First-principles data

compound, symmetry, case, functional, remark, ΔHf (EF = E_VBM + Eg/2) [eV]
Ba2SrWO6, R-3, "K on Ba's site, in the growth that favours it most", r2SCAN with HSE06 band edges, -, 0.01
K2Zn(H2P2O7)2·2H2O, P-1, "Al-for-Zn substitution (Al_Zn), defect formation energy minimized over growth conditions", r2SCAN with HSE06 band edges, further charges may be stable, 0.75
Ba2O16Zr7, R-3, "Cl-for-O substitution (Cl_O), Wyckoff site 18f, x = 0.01, y = 0.27, z = 0.96, optimal growth conditions for forming this defect", r2SCAN with HSE06 band edges, further charges may be stable, 1.01
O2RbSm, R-3m, "Eu-for-Sm substitution (Eu_Sm), defect formation energy minimized over growth conditions", r2SCAN with HSE06 band edges, -, 0.01
orthorhombic barium fluoride, Pnma, "S-for-F substitution (S_F), 4c site at fractional coordinates (0.47, 0.25, 0.83), growth optimized for forming this defect", r2SCAN with HSE06 band edges, further charges may be stable, 1.84
antiferrodistortive strontium titanate, -, "Cl-for-O substitution (Cl_O), 4a site at x = 0, y = 0, z = 0.25, growth conditions giving the lowest defect formation energy", r2SCAN with HSE06 band edges, "further charges may be stable; By its imaginary polar vibration the perfect crystal would distort at 0 K, and these numbers are for the undistorted form", 0.80
ferroelectric orthorhombic hafnium oxide, -, "interstitial K (K_i), defect formation energy minimized over growth conditions", r2SCAN with HSE06 band edges, further charges may be stable, 6.08
HfNa2O7Si2, P-1, "Hf antisite on the Na site (Hf_Na), 2i site, fractional coordinates 0.26, 0.15, 0.51, growth regime where this defect forms most readily", r2SCAN with HSE06 band edges, further charges may be stable, 0.68
Hf3O8Ti, P-1, "Gd-for-Hf substitution (Gd_Hf), 2i site, fractional coordinates 0.22, 0.29, 0.48, growth regime where this defect forms most readily", r2SCAN with HSE06 band edges, -, 0.88
clinopyroxene CaGe2MgO6, -, "Li-for-Mg substitution (Li_Mg), defect formation energy minimized over growth conditions", r2SCAN with HSE06 band edges, -, 0.88
Ba3ZnON2, P4/mmm, "N on O's site, in the growth that favours it most", r2SCAN with HSE06 band edges, -, 0.61
O8Sn3Ti, Immm, "Sb-for-Sn substitution (Sb_Sn), 2b site (0, 0.5, 0.5), under growth conditions most favorable to the defect", r2SCAN with HSE06 band edges, -, -0.93
Rb2PdF6, Fm-3m, "interstitial Rb, in the growth that favours it most", r2SCAN with HSE06 band edges, further charges may be stable, -0.02
Lu2O6W, P212121, "Lu antisite on the W site (Lu_W), defect formation energy minimized over growth conditions", r2SCAN with HSE06 band edges, further charges may be stable, 3.81
perovskite calcium titanate, Pnma, "Al-for-Ti substitution (Al_Ti), defect formation energy minimized over growth conditions", r2SCAN with HSE06 band edges, "further charges may be stable; By its imaginary polar vibration the perfect crystal would distort at 0 K, and these numbers are for the undistorted form", 0.22
Ca2Ge7O16, P-4b2, "Ca interstitial (Ca_i), defect formation energy minimized over growth conditions", r2SCAN with HSE06 band edges, further charges may be stable, -0.87
B2Ba2CaO6, C2/m, "K-for-Ba substitution (K_Ba), defect formation energy minimized over growth conditions", r2SCAN with HSE06 band edges, further charges may be stable, -0.72
Hf2N2O, I4/mmm, "Fe-for-Hf substitution (Fe_Hf), defect formation energy minimized over growth conditions", r2SCAN with HSE06 band edges, -, 3.20
hexagonal RbMgF3, P63/mmc, "Ho on Mg's site, site 2a at 0 0 0, in the growth that favours it most", r2SCAN with HSE06 band edges, -, -1.43
Mg5CdO6, C2/m, "Co on Mg's site, site 2a at 0 0 0, in the growth that favours it most", r2SCAN with HSE06 band edges, -, 0.23
SrBe2N2, I4/mcm, "Eu on Sr's site, in the growth that favours it most", r2SCAN with HSE06 band edges, -, 0.04
Ga4SiO8, C2/m, "interstitial Ga, in the growth that favours it most", r2SCAN with HSE06 band edges, further charges may be stable, 0.54
1:2 ordered perovskite barium magnesium tantalate, -, "La-for-Ba substitution (La_Ba), 1a site at x = 0, y = 0, z = 0, growth conditions giving the lowest defect formation energy", r2SCAN with HSE06 band edges, further charges may be stable, -1.32
In6MoO12, R-3, "Cl-for-O substitution (Cl_O), Wyckoff site 18f, x = 0.02, y = 0.18, z = 0.88, optimal growth conditions for forming this defect", r2SCAN with HSE06 band edges, further charges may be stable, 0.24